Computed values

crystal; symmetry; system; theory; theoretical electronic band gap [eV]
In₂MnZnF₆; Fm3̄m, #225; -3% [110] uniaxial strain; HSE06 hybrid DFT; 3.6
TiZr₂C₂; Immm, #71; ε_biax = +2% in the (001) plane; r2SCAN meta-GGA; 0.0
CuAu₂AgIn₂; R3m, #160; -; GGA-PBEsol; 0.0
Zr₂PbB; R3̄m, #166; -; GGA-PBEsol; 0.0